Computed values

CsK3B12H32 in Pmm2; DFT (r2SCAN); magnetic moment 0.00 μB per atom
ScRhF6 in R-3; DFT (r2SCAN); magnetic moment 0.00 μB per atom
Li3ZnAlS4 in P2_1; r2SCANh; magnetic moment 0.00 μB per atom
Ca3Mn2O7 in Cmc21; r2SCAN+U; magnetic moment 0.00 μB per atom